When NbHf2O6 (P-3m1, No. 164) (-1.2% uniaxial strain along [0001]) is calculated with PBE, the strain energy is 0.897 meV/atom and the applied uniaxial stress (σ > 0 for tension) is -1.929 GPa.

We ran PBEsol on Al2BiLaO6 (I-42m, No. 121) (-0.75% uniaxial strain along [100]) and found that its strain energy is 0.635 meV/atom and its applied uniaxial stress (σ > 0 for tension) is -2.300 GPa.

When ordered CuIn0.5Ga0.5O2 (Pnnm, No. 58) (+2% biaxial strain in the (100) plane, other dimensions held) is calculated with PBE, the strain energy is 10.27 meV/atom and the half-trace of the in-plane stress tensor (compression negative) is 6.442 GPa.

We ran MACE-MPA-0 (machine-learned potential) on B20 manganese monosilicide (P2_13, No. 198) (-1.6% uniaxial strain along [111]) and found that its strain energy is 2.733 meV/atom and its applied uniaxial stress (σ > 0 for tension) is -4.648 GPa.

We ran PET-MAD-S 1.6 (machine-learned potential) on Ta5NbV2C8 (P2/m) (+1.5% uniaxial strain along [100]) and found that its strain energy is 2.501 meV/atom and its applied uniaxial stress (σ > 0 for tension) is 5.034 GPa.

When PbZrO3 (lead zirconate) (Amm2, No. 38) (+1.5% biaxial strain in the (100) plane) is calculated with PBEsol, the strain energy is 4.521 meV/atom and the half-trace of the in-plane stress tensor (compression negative) is 3.216 GPa.

We ran PET-OMat-S (machine-learned potential) on LiMnSeTe (Cm) (-1.5% uniaxial strain along [100]) (remark: doubtful: it relaxed to a cell whose proportions differ from the given one's by over 8%) and found that its strain energy is 0.749 meV/atom and its applied uniaxial stress (σ > 0 for tension) is -0.449 GPa.

When tetragonal barium titanate (P4mm, No. 99) (+1% uniaxial strain along [100], other dimensions held) is calculated with MACE-MPA-0 (machine-learned potential), the strain energy is 1.046 meV/atom and the applied uniaxial stress (σ > 0 for tension) is 2.456 GPa.

When KNiPS4 (P42/mnm) (+1% biaxial strain in the (001) plane) is calculated with PBEsol, the strain energy is 0.825 meV/atom and the half-trace of the in-plane stress tensor (compression negative) is 0.580 GPa.

When Ir3Pt2CoFe2 (Pmm2, No. 25) (-2% biaxial strain in the (010) plane) is calculated with CHGNet 0.3.0 (machine-learned potential), the strain energy is 5.479 meV/atom and the half-trace of the in-plane stress tensor (compression negative) is -3.356 GPa.

We ran PBE on SnTi2Sr2BaO9 (P3m1, No. 156) (+1% biaxial strain in the (11-20) plane) and found that its strain energy is 1.992 meV/atom and its half-trace of the in-plane stress tensor (compression negative) is 2.541 GPa.

When ordered BaHf0.5Zr0.25Ti0.25O3 (I4mm, No. 107) (-0.5% uniaxial strain along [100]) is calculated with PET-OMAD-S (machine-learned potential) (remark: doubtful), the strain energy is 0.314 meV/atom and the applied uniaxial stress (σ > 0 for tension) is -1.393 GPa.

We ran SevenNet-0 (machine-learned potential) on cubic sodium selenoantimonate (I-43m, No. 217) (+2.4% biaxial strain in the (001) plane) and found that its strain energy is 2.999 meV/atom and its half-trace of the in-plane stress tensor (compression negative) is 0.733 GPa.

When NiIr11 (P-6m2, No. 187) (+2.4% uniaxial strain along [1-100]) is calculated with SevenNet-l3i5 (machine-learned potential), the strain energy is 7.559 meV/atom and the applied uniaxial stress (σ > 0 for tension) is 6.904 GPa.

We ran PBEsol on Cd2CaP2 (P-3m1, No. 164) (+2% biaxial strain in the (0001) plane) and found that its strain energy is 7.102 meV/atom and its half-trace of the in-plane stress tensor (compression negative) is 2.716 GPa.

When ThO2 (Fm-3m) (+2% biaxial strain in the (001) plane, other dimensions held) is calculated with PBEsol+D3(BJ)-ATM, the strain energy is 17.05 meV/atom and the half-trace of the in-plane stress tensor (compression negative) is 9.293 GPa.